Simulation summary

Within HSE06@PBE, a 2D slab of 2H-tungsten ditelluride (P63/mmc) (4 layers) is found to have a calculated lowest direct bandgap of 1.541 eV.